V2SiO4 in Fd-3m, bands: r2scan by r²SCAN -> width W of the frontier d bands 3.98 eV, strongest hopping in the frontier d bands 0.583 eV, spread of the frontier d orbitals' levels 0.21 eV
tetragonal NiMgO2 in P4/mmm, #123 by GGA-PBEsol -> width W of the frontier d bands 3.88 eV, strongest hopping in the frontier d bands 0.395 eV, spread of the frontier d orbitals' levels 1.12 eV
rhombohedral NiBa2TeO6 in R-3m, #166, bands: r2scan by r²SCAN -> width W of the frontier d bands 0.97 eV, strongest hopping in the frontier d bands 0.135 eV, spread of the frontier d orbitals' levels 0.00 eV
monoclinic V2Al3Li5O10 in C2/m, #12 by GGA-PBEsol -> width W of the frontier d bands 1.09 eV, strongest hopping in the frontier d bands 0.339 eV, spread of the frontier d orbitals' levels 0.02 eV
orthorhombic Tc2LaNaO6 in Pmn21, #31, bands: pbesol by GGA-PBEsol -> width W of the frontier d bands 3.11 eV, strongest hopping in the frontier d bands 0.346 eV, spread of the frontier d orbitals' levels 0.07 eV
CdCrF6 in R-3, bands: r2scan by r²SCAN -> width W of the frontier d bands 0.25 eV, strongest hopping in the frontier d bands 0.027 eV, spread of the frontier d orbitals' levels 0.03 eV
orthorhombic RhMgF7 in Imma, #74 by GGA-PBEsol -> width W of the frontier d bands 0.44 eV, strongest hopping in the frontier d bands 0.063 eV, spread of the frontier d orbitals' levels 0.13 eV
tetragonal CuRbF4 in I4/mcm, #140 by GGA-PBEsol -> width W of the frontier d bands 2.05 eV, strongest hopping in the frontier d bands 0.371 eV, spread of the frontier d orbitals' levels 0.38 eV